First-principles data

HSE06 at r2SCAN's lattice run on diamond cubic Si (Fd-3m), B on Si's site next to interstitial O, charge -1, C1 but nearly Cs symmetry, local vibrational mode: the highest of 5, an asymmetric Si-O-Si stretch finished: harmonic frequency calculated in the 64-atom host supercell with one k-point = 1166 cm⁻¹
ωB97X-D3(BJ) run on gaseous WO2Cl, name: chlorodioxotungsten finished: harmonic vibrational frequency of mode 1 of 6 (ascending order) = 93 cm⁻¹, harmonic vibrational frequency of mode 2 of 6 (ascending order) = 162 cm⁻¹, harmonic vibrational frequency of mode 3 of 6 (ascending order) = 320 cm⁻¹, harmonic vibrational frequency of mode 4 of 6 (ascending order) = 438 cm⁻¹, harmonic vibrational frequency of mode 5 of 6 (ascending order) = 1021 cm⁻¹, harmonic vibrational frequency of mode 6 of 6 (ascending order) = 1078 cm⁻¹
r2SCAN+rVV10 run on α-cristobalite SiO2(101) slab bearing 4.9 single silanols (≡Si-OH) per square nanometer of surface, band of the antisymmetric Si-O stretch of O bonded to two Si (one mode per cell) at the reacting site after the step O-H* + Si(nPr)Cl3 → O-Si(nPr)Cl2* + HCl, 1.6 nm² cell (remark: such values missed their lab check in r2SCAN+rVV10; the product may have lower forms) finished: harmonic normal-mode frequency = 1107 cm⁻¹, harmonic frequency with H replaced by D = 1110 cm⁻¹
HSE06 at r2SCAN's lattice run on beta-Si3N4 (P63/m), Mg on Si's site next to Si on N's site, charge -2, C1 but nearly Cs symmetry, local vibrational mode: the 2nd highest of 4 found about its light atoms, mostly of atoms other than the defect's Mg (remark: further local modes may be missing) finished: mode frequency (harmonic) = 1203 cm⁻¹
RPBE at r2SCAN's lattice run on monoclinic zirconium dioxide, interstitial H atom neighboring Ta at the Zr position, charge 0, C1 symmetry, local vibrational mode: the 3rd highest of 3 finished: mode frequency (harmonic) = 999 cm⁻¹
ωB97X-D3(BJ) run on gaseous Nb(NH2), name: amidoniobium finished: harmonic vibrational frequency of mode 1 of 6 (ascending order) = 528 cm⁻¹, harmonic vibrational frequency of mode 2 of 6 (ascending order) = 535 cm⁻¹, harmonic vibrational frequency of mode 3 of 6 (ascending order) = 659 cm⁻¹, harmonic vibrational frequency of mode 4 of 6 (ascending order) = 1563 cm⁻¹, harmonic vibrational frequency of mode 5 of 6 (ascending order) = 3526 cm⁻¹, harmonic vibrational frequency of mode 6 of 6 (ascending order) = 3616 cm⁻¹
DFT-r2SCAN run on indium phosphide (InP), P vacancy defect neighboring N at the P position, charge +3, Cs symmetry, local vibrational mode: the 3rd highest of 3 finished: mode frequency (harmonic) = 394 cm⁻¹, harmonic frequency calculated in the 64-atom host supercell with one k-point = 391 cm⁻¹, harmonic vibrational frequency with the defect's ¹⁴N replaced by ¹⁵N = 382 cm⁻¹
rev-vdW-DF2 run on hydroxylated α-Al2O3(0001), with 15.3 bridging OH per nm², band of the bend of OH bonded to two Al and Mo (the 3rd highest in wavenumber of 4 such; one mode per cell) at the reacting site after the step O-H* + MoOCl4 → O-MoOCl3* + HCl, 1.4 nm² cell (remark: such values missed their lab check in r2SCAN+rVV10; the product may have lower forms) finished: harmonic normal-mode frequency = 861 cm⁻¹